Simulation summary

Crystal  Symmetry  Case  Functional  Remark  Result
monoclinic LiNi2H3P4O14  Cc, no. 9  -  r2SCAN+U  -  heat of formation -2.1 eV atom⁻¹
trigonal SrFeIrO6  P312, no. 149  -  r²SCAN  -  bulk modulus B 108 GPa
monoclinic Dy2MgTiO6  P2_1/c, no. 14  -  HSE06  4f moments left out  magnetic moment 0.0 μB/atom
tetragonal CaAl4(103) slab  I4/mmm, no. 139  -  r²SCAN  -  surface energy 0.8 J/m²
rhombohedral Cd3In2S6  R3, no. 146  -  HSE06  -  calculated minimum vertical gap between the valence and conduction bands 2.28 eV
orthorhombic HfV2O6  Pbcn, no. 60  -  Meep, on r2SCAN+U with the gap of HSE06  -  wire-grid polarizer extinction ratio at 365 nm 6.8 dB; TM transmittance of the wire-grid polarizer at 365 nm 82 %
rhombohedral BaSr2(PO4)2  R3m, no. 160  -  r²SCAN  -  magnetic moment 0.0 μB/atom
cubic HfRe(100) slab  Pm-3m, no. 221  -  r²SCAN  -  surface energy 2.9 J/m²
orthorhombic SrCu5P3  Cmcm, no. 63  wavelength: 633, thickness: 10  r2SCAN, from the optical spectrum  -  ħω_p (Drude) 3.45 eV
Ca3YSe4  Cmmm  -  r2SCAN+rVV10  -  shear modulus μ 41 GPa; Young's modulus E 101 GPa
tetragonal CdIn2Se4  I-42m, no. 121  -  r²SCAN  -  electronic part of the relative permittivity (ε_el) 6.80
cubic ScRu2Al(210) slab  Fm-3m, no. 225  -  r²SCAN  -  surface energy 2.1 J/m²
tetragonal TlY5Te4  I4/m, no. 87  -  phonons alone in PBEsol, at 300 K  -  electron MFP at room temperature 6.5 nm
triclinic BiInTa2O8  P-1, no. 2  -  HSE06  -  calculated bandgap 4.5 eV
triclinic Sb2O(SO4)(TeO3)  P-1, no. 2  -  G0W0 with the Bethe-Salpeter equation (from r2SCAN)  -  lowest direct exciton energy (G0W0+BSE) 4.92 eV; calculated binding energy of the exciton associated with the optical gap 0.85 eV
tetragonal CdIn2GeN4  I-42m, no. 121  -  r2SCAN+rVV10  -  volume 14 Å^3/atom
monoclinic ZrSi2O6  C2/c, no. 15  temperature: 300  Boltzmann equation in the hybrid HSE06  -  mean phonon thermal conductivity at room temperature from Boltzmann transport with the HSE06 hybrid functional 10.01 W/(m·K); κ_L along the lowest-κ direction at room temperature (HSE06, BTE) 8.15 W/(m·K); ratio of largest to smallest principal lattice thermal conductivity at room temperature from the phonon Boltzmann equation at the HSE06 level 1.59; mean frequency-normalised phonon linewidth at room temperature from HSE06 Boltzmann transport 1.15 %; relative coherence contribution to the lattice thermal conductivity at room temperature (BTE, HSE06) 3.36 %
tetragonal AgZn2AlS4(101) slab  I-42m, no. 121  -  r²SCAN  -  surface energy 0.6 J/m²
tetragonal Mg3HgTe4  I-42m, no. 121  -  r²SCAN  -  heat of formation -0.8 eV atom⁻¹
orthorhombic Zn2TaN3  Cmc2_1, no. 36  -  r2SCAN+rVV10  -  min. optical phonon freq. (Γ point) 95 cm-1; highest Γ-point phonon frequency including LO–TO splitting 850 cm-1; Pekar factor 1/ε_∞ − 1/ε_0 0.0732
trigonal ZnB2C8N8  P-3m1, no. 164  -  r2SCAN+rVV10  -  crystal density 1.73 g/cc; E_compound − E_competing phases 556 meV per atom; cohesive energy per atom 5.80 eV atom⁻¹
hexagonal CaB2C6  P6/mmm, no. 191  -  rev-vdW-DF2  -  calculated bandgap 0.0 eV
tetragonal GeTe2  I-42d, no. 122  -  r2SCAN+rVV10  -  bulk modulus B 16 GPa
orthorhombic PrScS3  Pnma, no. 62  -  r2SCAN+rVV10  -  r2SCAN-BTE κ_l ∥ a at room temperature 3.18 W/(m·K); BTE-calculated b-direction phonon thermal conductivity κ_ph at room temperature in r2SCAN 2.74 W/(m·K); c-axis lattice thermal conductivity at room temperature from the Boltzmann transport equation with r2SCAN 2.33 W/(m·K); cutoff MFP giving half of the total lattice thermal conductivity at room temperature by the BTE with the r2SCAN meta-GGA 29.1 nm; average LTC at room temperature excluding isotope scattering, from r2SCAN Boltzmann transport calculations 2.77 W/(m·K); four-phonon contribution to the total scattering rate of heat-carrying phonons at room temperature (BTE, r2SCAN) 9.2 %
Ag2HgSnTe4  I-42m  -  HSE06  -  calculated minimum vertical gap between the valence and conduction bands 0.27 eV; calculated band gap with SOC 0.00 eV
tetragonal Fe6RhGe(001) slab  P4/mmm, no. 123  -  r²SCAN  -  surface energy 1.9 J/m²
Ca2Pt3Sb4  I4/mmm  -  r²SCAN  -  volume 23 Å^3/atom
orthorhombic CuMnVO4  Cmcm, no. 63  temperature: 300  Boltzmann equation in the hybrid HSE06  -  mean frequency-normalised phonon linewidth at room temperature from HSE06 Boltzmann transport 19.34 %
rhombohedral Zr3TiN4  R-3m, no. 166  -  GGA-PBEsol  -  volume 11 Å^3/atom
alpha-NaAlO2  R-3m, no. 166  -  r²SCAN  -  r2SCAN-BTE κ_l ∥ a at room temperature 27.84 W/(m·K); BTE-calculated b-direction phonon thermal conductivity κ_ph at room temperature in r2SCAN 27.84 W/(m·K); c-axis lattice thermal conductivity at room temperature from the Boltzmann transport equation with r2SCAN 13.27 W/(m·K); cutoff MFP giving half of the total lattice thermal conductivity at room temperature by the BTE with the r2SCAN meta-GGA 14.4 nm; average LTC at room temperature excluding isotope scattering, from r2SCAN Boltzmann transport calculations 23.00 W/(m·K); four-phonon contribution to the total scattering rate of heat-carrying phonons at room temperature (BTE, r2SCAN) 7.0 %
hexagonal LaIr6B4  P6/mmm, no. 191  -  r²SCAN  -  shear modulus μ 127.9 GPa; Young's modulus E 327 GPa
orthorhombic Ba3MgSn3  Cmcm, no. 63  -  r²SCAN  -  heat of formation -0.7 eV atom⁻¹